DFT results

According to r2SCAN+D3(BJ), zirconium diselenide [R3̄m] has a mean atomic volume of 26.2 Å³/atom.

At the DFT-LDA level, CsRbOsO₄ [I4̄] shows a mean atomic volume of 24.0 Å³/atom.

At the r2SCAN meta-GGA level, AuBi₂Sb [R3̄m] shows a mean atomic volume of 28.5 Å³/atom.

At the HSE06 hybrid DFT level, BeCd₃SeTe₃ [Cm] shows a mean atomic volume of 30.2 Å³/atom.